First-principles data

According to r2SCAN+rVV10 with HSE06 band edges, MgF2(101) on a LaGaO3(110) substrate, coincidence cell 3 has an Ev(MgF2) - Ev(LaGaO3) of -2.24 eV and an Ec(MgF2) - Ec(LaGaO3) of 1.88 eV. According to r2SCAN+rVV10, CaF2(110) covered by Al(001) has an interfacial separation of 2.34 Å. According to r2SCAN+rVV10 with HSE06 band edges, BaAl2Te4(100) on an Y2SiO5(20-1) substrate has an Ev(BaAl2Te4) - Ev(Y2SiO5) of 2.35 eV and an Ec(BaAl2Te4) - Ec(Y2SiO5) of -2.20 eV. At the r2SCAN meta-GGA level, Ti4ZnN2 (#63) shows a bulk elastic modulus of 193 GPa. At the r2SCAN+rVV10 level, the ZrC(100)/AgLaOS(001) interface shows a shortest distance across the interface of 2.19 Å and an interface dipole (ID) of -0.526 eV. At the r2SCAN meta-GGA level, brannerite-type ZnV2O6 shows a net magnetic moment μ of 0.00 μ_B/atom. At the r2SCAN+rVV10 level, the Mo2GaC(0001)/t-ZrO2(101) interface, coincidence cell 2 shows a shortest distance across the interface of 2.12 Å and an interface dipole (ID) of 0.232 eV. According to r2SCAN meta-GGA, the ZnSc3N2 (10-10) surface (#194) has an E_surf of 1.21 J/m^2. According to r2SCAN+rVV10 with HSE06 band edges, R-3c AlF3(10-14) on Fd-3m Si(110) has an Ev(AlF3) - Ev(Si) of -7.09 eV and an Ec(AlF3) - Ec(Si) of 2.54 eV. At the r2SCAN+rVV10 level, the SiGe(110)/ScAuSn(110) interface shows a work of separation W_sep of 2.08 J/m^2, a shortest distance across the interface of 2.46 Å and an interface dipole (ID) of 0.518 eV. According to r2SCAN+rVV10 with HSE06 band edges, GeAsSe(001) on a Rb2TeCl6(100) substrate has an Ev(GeAsSe) - Ev(Rb2TeCl6) of -0.148 eV and an Ec(GeAsSe) - Ec(Rb2TeCl6) of -0.946 eV. At the r2SCAN+rVV10 level, Pnma YF3(010) on Fm-3m BaF2(110) shows a work of separation W_sep of 0.510 J/m^2, a shortest distance across the interface of 2.25 Å and an interface dipole (ID) of 2.73 eV.